Relaxed structures from a DFT study of S on As's site at the Ga core of the Frank partial of vacancy type in GaAs (F-43m)

They can include metastable forms and reference structures, such as a clean host or a free molecule. Learned potentials proposed many of the starting structures, and made any amorphous part.

The defect in the dipole's cell (As307Ga308S, charge +1), relaxed in r2SCAN:
616
Lattice="21.3215 -21.2769 -1.8854 20.0624 21.2769 1.9412 0 0 16.0337" pbc="T T T"
As 23.971 -11.867 0.049
Ga 26.294 -11.04 0.027
As 26.287 -8.564 0.032
Ga 28.535 -7.607 0.008
As 33.079 -7.464 0.031
Ga 7.866 -6.64 0.043
S 28.508 -5.183 0.022
Ga 23.992 -4.536 0.041
As 7.916 -4.171 0.032
Ga 30.56 -3.816 0.033
Ga 10.279 -3.617 -0.032
Ga 3.354 -2.957 0.03
As 24.074 -2.108 0.039
Ga 29.487 -1.678 0.038
Ga 26.325 -1.228 0.02
As 3.497 -0.472 0.042
As 37.711 -0.354 0.049
As 19.107 -18.341 0.091
Ga 21.494 -17.579 0.093
As 21.584 -15.114 0.072
Ga 23.941 -14.336 0.059
Ga 16.945 -14.102 0.077
As 17 -11.637 0.07
Ga 19.344 -10.95 0.064
Ga 12.43 -10.403 0.077
As 19.377 -8.5 0.062
As 12.446 -7.948 0.089
Ga 21.696 -7.757 0.052
Ga 14.814 -7.389 0.059
Ga 35.283 -6.266 0.051
As 21.702 -5.312 0.053
As 14.848 -4.957 0.061
Ga 17.192 -4.325 0.067
As 35.283 -3.74 0.05
Ga 37.645 -2.849 0.055
As 17.244 -1.907 0.089
Ga 19.555 -1.168 0.068
Ga 12.701 -0.592 0.095
Ga 14.953 2.119 0.216
As 12.598 1.74 0.873
Ga 9.469 7.566 1.784
As 7.358 6.183 1.937
As 14.093 7.656 1.923
As 9.536 10.03 1.875
As 16.31 11.025 1.95
Ga 11.694 11.326 1.911
Ga 27.457 -14.293 2.032
As 27.471 -11.785 2.039
Ga 29.675 -10.613 2
As 29.754 -8.128 2.027
Ga 25.144 -7.779 2.047
Ga 31.905 -6.792 2.036
As 25.162 -5.325 2.019
Ga 27.401 -4.374 2.046
As 31.873 -4.292 2.033
As 4.505 -3.835 2.033
Ga 6.895 -3.167 2.034
Ga 34.058 -2.927 2.037
As 27.728 -1.957 2.002
As 7.172 -0.653 2.023
As 34.067 -0.306 2.04
Ga 4.813 0.316 2.021
Ga 31.877 0.989 2.032
As 22.985 1.183 2.045
Ga 25.292 1.955 2.03
As 4.968 2.818 2.01
As 32.155 3.472 2.021
Ga 7.374 3.603 2.017
Ga 34.541 4.031 2.024
As 25.301 4.36 2.022
As 18.536 4.525 2.043
Ga 27.645 4.928 2.02
Ga 20.824 5.305 2.026
As 34.65 6.517 2.013
As 27.725 7.36 2.005
As 20.846 7.743 1.993
Ga 30.103 7.864 2.007
Ga 23.16 8.48 1.997
Ga 16.339 8.583 1.962
As 30.125 10.321 1.999
As 23.189 10.923 1.982
Ga 25.528 11.605 1.989
Ga 18.616 11.865 1.964
As 25.563 14.052 1.978
As 18.639 14.321 1.955
Ga 20.979 15.103 1.966
As 21.045 17.563 1.959
As 22.679 -18.407 2.102
Ga 17.939 -17.49 2.094
As 25.116 -15.147 2.066
As 18.062 -15.011 2.08
Ga 20.423 -14.278 2.077
As 20.478 -11.814 2.067
As 13.547 -11.335 2.071
Ga 22.813 -11.048 2.057
Ga 15.899 -10.715 2.074
As 22.836 -8.588 2.053
As 15.922 -8.265 2.074
As 8.96 -7.567 2.055
Ga 18.268 -7.621 2.068
Ga 11.309 -6.962 2.064
As 18.296 -5.185 2.072
As 11.325 -4.479 2.07
Ga 20.607 -4.451 2.062
Ga 13.734 -4.112 2.067
As 20.681 -2.015 2.064
As 13.707 -1.717 2.075
Ga 22.981 -1.24 2.052
Ga 16.082 -1.073 2.082
Ga 38.953 0.456 2.052
As 16.255 1.318 2.092
Ga 18.52 2.097 2.063
Ga 13.993 5.262 2.126
As 11.567 4.748 2.535
As 12.743 1.501 3.387
As 10.848 6.888 3.66
Ga 12.899 8.278 3.905
As 12.894 10.711 3.925
As 15.151 14.248 3.944
As 17.502 17.598 3.949
As 19.969 20.876 3.949
Ga 26.27 -11.048 4.047
As 26.277 -8.586 4.05
As 12.449 -7.936 4.045
Ga 28.504 -7.592 4.037
As 33.076 -7.468 4.043
As 28.514 -5.193 4.028
Ga 24.029 -4.542 4.047
Ga 30.561 -3.876 4.042
As 35.27 -3.736 4.045
Ga 3.354 -2.96 4.029
As 24.106 -2.111 4.048
Ga 29.551 -1.695 4.05
As 3.501 -0.476 4
Ga 1.163 0.396 3.996
As 30.534 0.501 4.041
Ga 35.363 0.518 4.038
As 26.406 1.151 4.038
Ga 15.04 2.114 4.028
As 8.553 2.613 4.045
As 35.617 3.048 4.032
Ga 3.748 3.65 3.995
As 28.737 4.12 4.044
As 21.914 4.454 4.037
Ga 31.124 4.481 4.037
Ga 24.22 5.193 4.043
Ga 17.431 5.348 4.046
As 31.211 6.938 4.017
Ga 33.575 7.482 4.02
As 24.273 7.622 4.001
As 17.439 7.78 3.987
Ga 26.612 8.277 3.987
Ga 19.736 8.586 3.998
As 26.643 10.71 3.986
As 19.75 11.034 3.976
Ga 29.017 11.251 4
Ga 15.135 11.77 3.952
Ga 22.077 11.796 3.984
As 22.121 14.253 3.973
Ga 24.475 14.968 3.983
Ga 17.47 15.129 3.956
Ga 19.873 18.399 3.958
As 19.107 -18.343 4.102
Ga 21.494 -17.585 4.107
As 21.579 -15.121 4.085
Ga 23.934 -14.346 4.075
Ga 16.945 -14.106 4.082
As 23.958 -11.879 4.063
As 17.001 -11.64 4.075
Ga 19.346 -10.95 4.072
Ga 12.437 -10.39 4.06
As 19.381 -8.499 4.069
Ga 21.701 -7.755 4.061
Ga 14.813 -7.368 4.085
Ga 7.859 -6.637 4.059
Ga 35.278 -6.263 4.056
As 21.727 -5.309 4.054
As 14.84 -4.931 4.094
Ga 17.19 -4.322 4.078
As 7.901 -4.164 4.063
Ga 37.636 -2.848 4.06
As 17.245 -1.904 4.068
Ga 19.556 -1.162 4.059
Ga 26.364 -1.226 4.057
Ga 12.707 -0.785 4.135
As 37.709 -0.353 4.053
Ga 8.246 0.11 4.147
As 19.56 1.267 4.092
Ga 21.858 2.022 4.051
As 15.169 4.506 4.087
Ga 10.269 -3.642 4.177
Ga 11.025 3.094 4.251
As 10.352 -1.222 4.816
Ga 28.616 1.833 4.802
Ga 9.552 7.335 5.78
As 9.589 9.895 5.824
As 7.346 6.149 5.899
As 13.994 7.526 5.939
Ga 11.686 11.311 5.924
Ga 27.49 -14.315 6.047
As 27.486 -11.806 6.037
Ga 29.711 -10.667 5.958
As 29.774 -8.187 6.006
Ga 31.892 -6.781 6.038
Ga 27.407 -4.376 6.042
As 31.891 -4.268 6.047
As 4.468 -3.85 6.042
As 27.754 -1.951 6.04
As 34.128 -0.332 6.049
Ga 4.665 0.337 6.03
Ga 31.938 0.879 6.042
As 22.947 1.169 6.05
Ga 25.226 1.912 6.037
As 4.95 2.82 5.999
As 32.155 3.415 6.03
Ga 7.373 3.598 6.016
Ga 34.529 4.024 6.035
As 25.345 4.34 6.027
Ga 27.673 5.065 6.026
Ga 20.807 5.294 6.043
As 34.65 6.511 6.026
As 27.711 7.461 6.012
As 20.858 7.735 5.999
Ga 30.107 7.885 6.015
Ga 16.25 8.516 5.98
Ga 23.17 8.481 6.004
As 30.133 10.337 6.007
As 23.19 10.922 5.99
As 16.284 10.979 5.963
Ga 25.534 11.585 5.997
Ga 18.594 11.843 5.975
As 25.563 14.038 5.99
As 18.628 14.306 5.964
Ga 20.971 15.095 5.973
As 21.042 17.558 5.963
As 22.69 -18.407 6.114
Ga 17.936 -17.489 6.102
As 25.134 -15.15 6.075
As 18.059 -15.01 6.09
Ga 20.418 -14.278 6.086
As 20.475 -11.814 6.077
As 13.538 -11.314 6.078
Ga 22.808 -11.046 6.068
Ga 15.898 -10.728 6.079
As 22.837 -8.586 6.065
As 15.926 -8.283 6.076
Ga 25.143 -7.766 6.055
As 8.974 -7.573 6.061
Ga 18.268 -7.626 6.075
Ga 11.359 -7.091 6.077
As 25.156 -5.314 6.054
As 18.3 -5.191 6.075
As 11.412 -4.663 6.084
Ga 20.613 -4.458 6.063
Ga 13.747 -4.009 6.102
Ga 6.836 -3.168 6.064
Ga 34.073 -2.942 6.055
As 20.666 -2.024 6.067
As 13.856 -1.565 6.143
Ga 22.975 -1.256 6.057
Ga 16.204 -1.03 6.089
As 6.923 -0.638 6.083
Ga 38.961 0.453 6.059
As 16.056 1.372 6.135
Ga 18.387 2.112 6.081
As 18.507 4.537 6.07
Ga 13.897 5.077 6.073
As 12.104 3.439 6.385
As 10.382 -1.186 7.342
Ga 28.617 1.836 7.274
As 10.7 6.874 7.838
Ga 12.829 8.204 7.935
As 12.873 10.665 7.934
Ga 26.283 -11.046 8.045
As 26.29 -8.586 8.049
Ga 28.533 -7.615 8.024
As 33.069 -7.454 8.048
As 28.512 -5.205 8.04
As 7.916 -4.171 8.049
Ga 10.279 -3.617 7.985
Ga 3.352 -2.957 8.047
Ga 26.37 -1.217 8.04
Ga 8.332 0.206 7.963
Ga 1.16 0.397 8.035
As 30.535 0.506 8.04
As 26.405 1.159 8.035
As 8.584 2.823 8.044
As 35.618 3.047 8.039
Ga 3.767 3.649 8.005
As 28.737 4.128 8.013
As 21.923 4.45 8.04
Ga 31.126 4.485 8.019
Ga 24.227 5.189 8.015
As 31.212 6.941 8.018
Ga 33.572 7.497 8.024
As 24.271 7.619 8.013
As 17.447 7.781 7.982
Ga 26.61 8.274 8.034
Ga 19.742 8.584 7.992
As 26.64 10.706 8.013
As 19.749 11.031 7.981
Ga 29.011 11.248 8.01
Ga 15.111 11.758 7.956
Ga 22.075 11.792 7.991
As 15.141 14.245 7.951
As 22.111 14.246 7.981
Ga 24.461 14.957 7.988
Ga 17.464 15.128 7.963
As 17.5 17.599 7.954
Ga 19.877 18.402 7.964
As 19.993 20.88 7.956
As 19.105 -18.343 8.108
Ga 21.492 -17.581 8.11
As 21.581 -15.118 8.089
Ga 23.937 -14.342 8.076
Ga 16.946 -14.101 8.094
As 23.966 -11.877 8.066
As 17 -11.636 8.087
Ga 19.345 -10.949 8.081
Ga 12.431 -10.402 8.094
As 19.379 -8.498 8.079
As 12.448 -7.947 8.106
Ga 21.699 -7.754 8.069
Ga 14.816 -7.388 8.076
Ga 7.866 -6.64 8.06
Ga 35.275 -6.26 8.068
As 21.714 -5.309 8.07
As 14.854 -4.956 8.078
Ga 24.011 -4.541 8.058
Ga 17.201 -4.326 8.083
Ga 30.555 -3.883 8.051
As 35.279 -3.733 8.067
Ga 37.639 -2.849 8.072
As 24.111 -2.109 8.056
As 17.25 -1.907 8.106
Ga 29.556 -1.693 8.053
Ga 19.563 -1.17 8.085
Ga 12.702 -0.593 8.111
As 3.496 -0.472 8.059
As 37.711 -0.354 8.066
Ga 35.364 0.518 8.061
As 19.569 1.26 8.053
Ga 21.866 2.017 8.056
As 15.11 4.523 8.117
Ga 17.386 5.351 8.079
Ga 14.954 2.12 8.233
Ga 10.724 4.363 8.157
As 12.6 1.74 8.887
Ga 9.467 7.571 9.801
As 14.091 7.658 9.939
As 9.531 10.031 9.892
Ga 11.684 11.333 9.928
Ga 29.682 -10.625 10.031
As 29.762 -8.159 10.044
Ga 27.407 -4.385 10.05
As 4.504 -3.835 10.049
As 7.172 -0.653 10.039
Ga 4.812 0.316 10.037
Ga 31.88 0.998 10.047
As 4.967 2.818 10.026
As 32.157 3.478 10.039
Ga 7.373 3.604 10.034
Ga 34.543 4.033 10.041
As 25.303 4.358 10.041
Ga 27.647 4.929 10.038
Ga 20.825 5.305 10.042
As 7.357 6.184 9.954
As 34.651 6.519 10.03
As 27.726 7.361 10.022
As 20.846 7.743 10.009
Ga 30.104 7.865 10.025
Ga 23.16 8.48 10.013
Ga 16.337 8.585 9.979
As 30.125 10.322 10.016
As 23.189 10.923 9.999
As 16.306 11.027 9.966
Ga 25.528 11.605 10.006
Ga 18.613 11.866 9.981
As 25.563 14.052 9.995
As 18.636 14.322 9.972
Ga 20.977 15.104 9.983
As 21.041 17.564 9.976
As 22.679 -18.408 10.119
Ga 17.938 -17.491 10.111
As 25.116 -15.149 10.083
As 18.061 -15.012 10.097
Ga 20.422 -14.279 10.094
Ga 27.456 -14.294 10.05
As 20.477 -11.815 10.084
As 27.471 -11.79 10.055
As 13.547 -11.335 10.088
Ga 22.811 -11.048 10.072
Ga 15.899 -10.715 10.091
As 22.839 -8.589 10.07
As 15.924 -8.264 10.091
Ga 25.145 -7.771 10.053
As 8.96 -7.567 10.072
Ga 18.27 -7.621 10.084
Ga 11.309 -6.962 10.081
Ga 31.894 -6.784 10.056
As 25.155 -5.319 10.06
As 18.304 -5.184 10.09
As 11.326 -4.479 10.086
Ga 20.618 -4.452 10.08
As 31.892 -4.274 10.055
Ga 13.735 -4.112 10.082
Ga 6.894 -3.167 10.05
Ga 34.058 -2.927 10.063
As 20.693 -2.016 10.079
As 27.734 -1.957 10.054
As 13.707 -1.716 10.091
Ga 22.998 -1.246 10.064
Ga 16.084 -1.073 10.096
As 34.068 -0.303 10.057
Ga 38.952 0.455 10.068
As 22.991 1.179 10.063
As 16.256 1.318 10.108
Ga 25.297 1.952 10.052
Ga 18.522 2.096 10.078
As 18.537 4.525 10.059
Ga 13.991 5.264 10.143
As 11.565 4.753 10.552
As 12.744 1.502 11.401
As 10.845 6.893 11.679
Ga 12.897 8.281 11.922
As 12.889 10.714 11.94
Ga 28.505 -7.593 12.033
Ga 3.354 -2.96 12.045
Ga 29.549 -1.695 12.008
As 3.501 -0.476 12.017
Ga 1.163 0.395 12.013
Ga 15.04 2.114 12.043
As 35.617 3.048 12.05
Ga 3.748 3.649 12.012
As 31.211 6.937 12.035
Ga 33.575 7.482 12.037
As 24.273 7.622 12.018
As 17.439 7.781 12.002
Ga 26.612 8.276 12.005
Ga 19.735 8.586 12.014
As 26.643 10.71 12.004
As 19.749 11.035 11.991
Ga 29.017 11.251 12.017
Ga 15.131 11.772 11.969
Ga 22.076 11.796 12
As 15.147 14.25 11.96
As 22.12 14.253 11.989
Ga 24.474 14.968 12
Ga 17.467 15.129 11.974
As 17.498 17.598 11.967
Ga 19.87 18.399 11.976
As 19.968 20.876 11.966
As 19.107 -18.344 12.119
Ga 21.494 -17.585 12.123
As 21.579 -15.121 12.101
Ga 23.934 -14.346 12.09
Ga 16.943 -14.107 12.099
As 23.957 -11.88 12.079
As 17 -11.641 12.092
Ga 19.345 -10.951 12.089
Ga 26.27 -11.049 12.058
Ga 12.437 -10.391 12.077
As 26.278 -8.586 12.06
As 19.38 -8.5 12.086
As 12.449 -7.936 12.062
Ga 21.701 -7.756 12.074
As 33.076 -7.47 12.058
Ga 14.813 -7.368 12.101
Ga 7.859 -6.637 12.076
Ga 35.278 -6.264 12.075
As 21.727 -5.31 12.085
As 28.514 -5.194 12.066
As 14.84 -4.931 12.11
Ga 24.029 -4.543 12.07
Ga 17.19 -4.322 12.092
As 7.901 -4.164 12.079
Ga 30.561 -3.875 12.056
As 35.27 -3.737 12.07
Ga 37.636 -2.849 12.083
As 24.105 -2.112 12.075
As 17.245 -1.904 12.082
Ga 19.555 -1.163 12.07
Ga 26.365 -1.23 12.054
As 37.709 -0.353 12.071
As 30.533 0.5 12.054
Ga 35.363 0.517 12.052
As 26.403 1.148 12.069
As 19.56 1.266 12.108
Ga 21.858 2.022 12.065
As 8.552 2.614 12.061
As 28.736 4.118 12.061
As 15.169 4.507 12.102
As 21.914 4.454 12.053
Ga 31.124 4.48 12.056
Ga 24.22 5.193 12.06
Ga 17.43 5.348 12.061
Ga 10.269 -3.642 12.192
Ga 12.707 -0.784 12.151
Ga 8.246 0.111 12.164
Ga 11.024 3.094 12.264
As 10.352 -1.222 12.832
Ga 28.615 1.83 12.818
Ga 9.554 7.332 13.807
As 7.346 6.148 13.917
As 9.59 9.893 13.858
Ga 11.686 11.309 13.943
Ga 29.705 -10.66 13.987
As 29.766 -8.157 14.024
Ga 27.403 -4.372 14.049
Ga 4.665 0.337 14.047
As 4.951 2.82 14.016
As 32.151 3.407 14.049
Ga 7.374 3.597 14.035
As 25.343 4.342 14.046
Ga 27.672 5.061 14.043
As 34.648 6.508 14.043
As 13.994 7.525 13.954
As 27.711 7.457 14.03
As 20.858 7.735 14.015
Ga 30.107 7.884 14.033
Ga 16.25 8.515 13.997
Ga 23.169 8.481 14.02
As 30.133 10.336 14.024
As 23.19 10.922 14.006
As 16.284 10.979 13.978
Ga 25.533 11.585 14.013
Ga 18.594 11.843 13.991
As 25.563 14.038 14.007
As 18.628 14.306 13.98
Ga 20.971 15.095 13.989
As 21.042 17.558 13.979
As 22.691 -18.406 14.131
Ga 17.936 -17.49 14.119
As 25.135 -15.148 14.091
As 18.058 -15.01 14.107
Ga 20.418 -14.278 14.103
Ga 27.492 -14.316 14.064
As 20.475 -11.814 14.094
As 27.485 -11.803 14.052
As 13.536 -11.316 14.094
Ga 22.808 -11.046 14.083
Ga 15.896 -10.729 14.096
As 22.834 -8.586 14.08
As 15.924 -8.284 14.093
Ga 25.14 -7.774 14.06
As 8.973 -7.573 14.078
Ga 18.266 -7.627 14.091
Ga 11.358 -7.091 14.094
Ga 31.902 -6.791 14.057
As 25.163 -5.321 14.094
As 18.291 -5.192 14.093
As 11.411 -4.663 14.1
Ga 20.602 -4.457 14.08
As 31.873 -4.287 14.068
Ga 13.746 -4.009 14.117
As 4.469 -3.85 14.058
Ga 6.836 -3.169 14.081
Ga 34.074 -2.943 14.082
As 20.653 -2.024 14.082
As 27.746 -1.957 14.091
Ga 22.957 -1.252 14.067
Ga 16.203 -1.03 14.103
As 6.923 -0.638 14.1
As 34.127 -0.336 14.066
Ga 38.961 0.453 14.076
Ga 31.935 0.868 14.055
As 22.941 1.172 14.067
Ga 25.219 1.915 14.059
Ga 18.385 2.112 14.096
Ga 34.526 4.02 14.052
As 18.506 4.537 14.086
Ga 13.897 5.077 14.088
Ga 20.806 5.294 14.058
As 13.854 -1.564 14.159
As 16.054 1.372 14.15
As 12.105 3.436 14.397
Ga 28.613 1.826 15.292
As 10.382 -1.186 15.358
As 10.705 6.863 15.86
As 12.878 10.661 15.949
Ga 8.332 0.205 15.98
Ga 3.769 3.65 16.022
As 28.734 4.119 16.031
Ga 31.123 4.479 16.036
Ga 24.225 5.192 16.032
As 31.21 6.937 16.035
Ga 33.571 7.495 16.041
As 24.27 7.621 16.03
As 17.447 7.78 15.998
Ga 12.832 8.198 15.952
Ga 19.742 8.584 16.009
As 26.639 10.706 16.029
As 19.75 11.031 15.997
Ga 29.011 11.248 16.027
Ga 15.115 11.755 15.974
Ga 22.075 11.792 16.007
As 15.145 14.241 15.967
As 22.112 14.246 15.997
Ga 24.461 14.957 16.004
Ga 17.467 15.127 15.98
As 17.504 17.598 15.973
Ga 19.88 18.402 15.982
As 19.994 20.88 15.974
Ga 1.161 0.398 16.052
As 30.532 0.487 16.056
Ga 35.363 0.515 16.078
As 26.398 1.15 16.051
As 19.564 1.261 16.07
Ga 21.859 2.02 16.073
As 8.584 2.821 16.062
As 35.617 3.044 16.056
As 15.11 4.523 16.133
As 21.921 4.452 16.057
Ga 17.386 5.35 16.096
Ga 26.61 8.274 16.05
Ga 10.727 4.351 16.176
